Calculated properties

transition-state theory on HSE06-D3(BJ)//r2SCAN+rVV10 with a CCSD(T) cluster correction run on α-cristobalite SiO2(101) with 4.9 NH2 per nm², etch step (*O)3Si(NH2) + HF(g) + H2O(g) → (*O)2SiF(NH2) + *OH + H2O(g) (HF breaking the Si-O back bond, with H2O as the proton's relay), 1.63 nm² cell (remark: r2SCAN+rVV10 missed its lab check on barriers; a lower path may exist; the products lie above the transition state; the surface is metastable, as it has a lower form) finished: log10 of the rate constant in s⁻¹ for reaction from the adsorbed state at 25 °C = -15.0, log10 of the rate constant in s⁻¹ for reaction from the adsorbed state at 250 °C = -3.6, log10 of the rate constant in s⁻¹ for reaction from the adsorbed state at 600 °C = 2.5
transition-state theory on HSE06-D3(BJ)//r2SCAN+rVV10 run on Ge(111):H (1 H per top Ge), etch step (*Ge)2GeF2 + HF(g) + H2O(g) → (*Ge)GeF3 + *GeH + H2O(g) (HF breaking the Ge-Ge back bond, with H2O as the proton's relay; once the site has reacted with 1 HF), periodic slab with a lateral area of 1.25 nm² (remark: r2SCAN+rVV10 missed its lab check on barriers; a lower path may exist) finished: log10 of the rate constant in s⁻¹ for reaction from the adsorbed state at 25 °C = -23.3, log10 of the rate constant in s⁻¹ for reaction from the adsorbed state at 250 °C = -8.4, log10 of the rate constant in s⁻¹ for reaction from the adsorbed state at 600 °C = -0.5
transition-state theory on RPBE//r2SCAN+rVV10 run on (111) surface of silicon with one H atop every top-layer Si atom, etch step (*Si)SiBr3 + Br(g) → *Si• + SiBr4(g) (Br• breaking the last Si-Si back bond; once the site has reacted with 2 HBr), lateral cell area of 1.15 nm² (remark: r2SCAN+rVV10 missed its lab check on barriers; semilocal DFT tends to lower or remove radicals' barriers; the path was followed in a higher electronic state) finished: log10 of the rate constant (s⁻¹) from the adsorbed state at 25 °C = 1.7, log10 of the rate constant (s⁻¹) from the adsorbed state at 250 °C = 6.3